Computed values

SiO2-covered Si(110) (model #2), Si atom (bonded to 4 O at 1.60 to 1.63 Å; 4.6 Å into the amorphous SiO2 from the interface) in a stack | HSE06 (remark: one small model of the interface) | intrinsic-atomic-orbital (IAO) charge of Si (ground state): 1.84 e
HfO2/nitrided SiO2/Si(001), Si atom (bonded to 4 O at 1.58 to 1.65 Å; 2.9 Å into the amorphous SiO2 from the SiO2/HfO2 interface nearest the channel's lower face) in a stack | HSE06 (remark: one small model of the interface) | intrinsic-atomic-orbital (IAO) charge of Si (ground state): 1.79 e
SiO2 on 3C-SiC(001), Si atom (bonded to 4 C at 1.86 to 1.92 Å; 2.9 Å into the 3C-SiC from the interface) in a stack | HSE06 (remark: one small model of the interface) | intrinsic-atomic-orbital (IAO) charge of Si (ground state): 1.05 e